Crystal	Case	Theory	Remark	Stable charge across the gap of 4H-SiC [e]
B-substituted Si dangling-bond center (two C and one N back-bond neighbors) near the interface of nitrided SiO2 with the (11-20) face of 4H-SiC	0.7 Å on the 4H-SiC side of interface 1	TASK	one site in one model; shallow levels aren't counted	0.00